{"formula": "ZrTiCo2", "sg": "Fm-3m", "xc": "EAM (force field)", "average volume per atom [Å3/atom]": 15.0}
{"formula": "TiSi2C3", "sg": "P3m1", "xc": "r2SCAN+rVV10", "average volume per atom [Å3/atom]": 10.6}